Simulation summary

Compound & Space group & System & Functional & Remark & Defect formation energy [eV] \\
\hline
In2Ca4N & I41/amd, tetragonal & neutral vacancy on the N sublattice (V_N), N-rich regime & DFT (r2SCAN) & - & 3.08 \\
BiNd2O2 & I4/mmm, tetragonal & neutral vacancy on the O sublattice (V_O), O-rich regime & DFT (r2SCAN) & - & 5.86 \\
FeHfF6 & Immm & neutral Fe vacancy, Fe-rich & r²SCAN+U & - & 3.68 \\
CuP10 & P-1 & neutral Cu vacancy, site 2i at 0.23 0.82 0.75, Cu-rich & r²SCAN+rVV10 & - & 1.46 \\
A15 Cr3Ge & - & neutral vacancy on the Cr sublattice (V_Cr), Cr-rich regime & DFT (r2SCAN) & - & 0.70 \\
Mg3NF3 & Pm-3m, cubic & neutral vacancy on the F sublattice (V_F), F-rich regime & DFT (r2SCAN) & - & 6.93 \\
WBiO2 & R-3m, rhombohedral & neutral vacancy on the O sublattice (V_O), O-rich regime & r²SCAN+U & - & 3.89 \\
ZnHgTe2 & I-42d, tetragonal & neutral vacancy on the Te sublattice (V_Te), Te-rich regime & r²SCAN+rVV10 & ends as Hg on Te's site beside a vacancy of Hg & 1.95 \\
SmZn12 & I4/mmm & neutral Sm vacancy, Sm-rich & DFT (r2SCAN) & - & 4.02 \\
scheelite strontium tungsten oxide & I41/a, tetragonal & neutral vacancy on the Sr sublattice (V_Sr), Sr-rich regime & DFT (r2SCAN) & - & 11.91 \\
Cu2CaO3 & Cmmm, orthorhombic & neutral vacancy on the O sublattice (V_O), 4j, frac. coords. 0 0.17 0.5, μ_O at the O-rich limit & DFT (r2SCAN) & - & 2.56 \\
VFeLaCaO6 & Pc, monoclinic & neutral vacancy on the La sublattice (v_La), La-rich regime & r²SCAN+U & - & 8.10 \\
perovskite TiYO3 & Pnma, orthorhombic & neutral vacancy on the Ti sublattice (V_Ti), Ti-rich regime & r²SCAN+U & - & 2.47 \\
double perovskite MoMgBa2O6 & - & neutral vacancy on the Mg sublattice (V_Mg), Mg-rich regime & DFT (r2SCAN) & - & 8.98 \\
β-ErLiO2 & - & neutral vacancy on the O sublattice (V_O), Wyckoff position 4e at (0.49, 0.17, 0.16), O-rich limit & DFT (r2SCAN) & - & 7.06 \\
V6CS2 & C2/m & neutral S vacancy, S-rich & DFT (r2SCAN) & - & 2.96 \\